Simulation summary

Crystal & Case & Theory & Remark & Result \\
\hline
bare Mo(110) & reaction Ru(tmm)(CO)3 → C7H5O3Ru* + H* (by C-H scission; Ru(tmm)(CO)3 = tricarbonyl(trimethylenemethane)ruthenium) at a full inhibitor layer of acetylacetone (enol) (bound by Hacac → C5H7O2* + ½ H2; 3.3 per nm²), 1.54 nm² cell, gas at 10 Pa & transition-state theory on optB88-vdW//r²SCAN+rVV10 & not checked against measurements; with estimated vibrations & log10 of the first-order rate constant for reaction of the adsorbed species, in s⁻¹, at 250 °C -17.3 \\
Cu native-oxide surrogate, Cu2O(100) with 5.6 bridging OH per square nanometer & reaction Ru(tmm)(CO)3 → Ru(tmm)(CO)2* + CO (Ru(tmm)(CO)3 = tricarbonyl(trimethylenemethane)ruthenium) at a full inhibitor layer of aniline (bound by aniline + OH* → C6H6N* + H2O; 4.2 per nm²), cell footprint 1.43 nm², gas pressure set to 10 Pa & transition-state theory on HSE06-D3(BJ)//r²SCAN+rVV10 & not checked against measurements; from a constrained structure, not a true saddle; with estimated vibrations & log10 of the first-order rate constant for reaction of the adsorbed species, in s⁻¹, at 250 °C -31.4 \\
amorphous SiO2 with 4.1 OH per nm² & reaction O-H* + MoCl5 → O-MoCl4* + HCl at a full inhibitor layer of pinacolborane (bound by HBpin + H* → BC6H12O2* + H2; 2.8 per nm²), 1.45 nm² cell, gas at 10 Pa & transition-state theory on HSE06-D3(BJ)//r²SCAN+rVV10 & not checked against measurements; one patch of a glass that a learned potential made; the reference layer relaxed to a lower form; the slab has a lower form; with estimated vibrations & log10 of the first-order rate constant for reaction of the adsorbed species, in s⁻¹, at 400 °C -5.4 \\
a-Si3N4 with an areal density of 4.3 per nm² for NH2 and 4.3 per nm² for NH & reaction N-H* + Ru(PhEt)(Et-chd) → N-Ru(Et-chd)(PhEt·H)* (Ru(PhEt)(Et-chd) = (1-ethyl-1,4-cyclohexadiene)(ethylbenzene)ruthenium) at a full inhibitor layer of acetic acid (bound by AcOH + NH2* → C2H3O2* + NH3; 4.3 per nm²), less one molecule per cell,, cell footprint 1.16 nm², gas pressure set to 10 Pa & transition-state theory on HSE06-D3(BJ)//r²SCAN+rVV10 & not checked against measurements; a spectator ligand has slipped on or left its metal; an unconfirmed saddle; crowded by its periodic images; its edge-sharing tetrahedra may be unusually reactive; one patch of a glass that a learned potential made; the slab has a lower form; with estimated vibrations & log10 of the first-order rate constant for reaction of the adsorbed species, in s⁻¹, at 250 °C -13.5 \\
model native oxide of W: a-WO3, 4.1 OH nm⁻² & reaction [C5H13O2Si]* + Ru(tmm)(CO)3 → [C5H13O2Si]Ru(tmm)(CO)2* + CO (Ru(tmm)(CO)3 = tricarbonyl(trimethylenemethane)ruthenium) at a full inhibitor layer of trimethoxy(propyl)silane (bound by Si(nPr)(OMe)3 + H* → SiC5H13O2* + CH4O; 2.0 per nm²), less one molecule per cell,, cell footprint 1.46 nm², gas pressure set to 10 Pa & transition-state theory on optB88-vdW//r²SCAN+rVV10 & not checked against measurements; an unconfirmed saddle; one patch of a glass that a learned potential made; with estimated vibrations & log10 of the first-order rate constant for reaction of the adsorbed species, in s⁻¹, at 250 °C -6.1 \\
a-Al2O3 slab with 7.2 surface OH per nm² & reaction O-[C6H15Si]* + MoCl5 → O-MoCl4* + [C6H15Si]Cl at a full inhibitor layer of butyl(dimethylamino)dimethylsilane (bound by SiMe2(nBu)(NMe2) + H* → SiC6H15* + C2H7N; 2.7 per nm²), less one molecule per cell,, cell footprint 1.11 nm², gas pressure set to 10 Pa & transition-state theory on rev-vdW-DF2//r²SCAN+rVV10 & not checked against measurements; from a constrained structure, not a true saddle; one patch of a glass that a learned potential made; the reference layer relaxed to a lower form; the slab has a lower form; the true top may be higher; with estimated vibrations & log10 of the first-order rate constant for reaction of the adsorbed species, in s⁻¹, at 400 °C -1.8 \\
clean (111) facet of Pt & reaction HfCp2Me2 → Hf(C5H5)2Me* + Me* (HfCp2Me2 = bis(cyclopentadienyl)dimethylhafnium), cell footprint 1.07 nm², gas pressure set to 10 Pa & transition-state theory on rev-vdW-DF2//r²SCAN+rVV10 & this method missed its lab check on sticking probabilities; a lower path may exist; a lower, reacted state exists; its electronic state is in doubt; with estimated vibrations & log10 of the first-order rate constant for reaction of the adsorbed species, in s⁻¹, at 250 °C 11.4 \\
amorphous TiO2 with 4.1 OH per nm² & reaction O-H* + MoO2Br2 → O-MoOBr2(OH)*, 1.46 nm² cell, gas at 10 Pa & transition-state theory on HSE06-D3(BJ)//r²SCAN+rVV10 & r2SCAN+rVV10 missed its lab check on sticking probabilities; a higher saddle may lie on the way; an unconfirmed saddle; from a constrained structure, not a true saddle; one patch of a glass that a learned potential made; with estimated vibrations & log10 of the first-order rate constant for reaction of the adsorbed species, in s⁻¹, at 250 °C 6.1 \\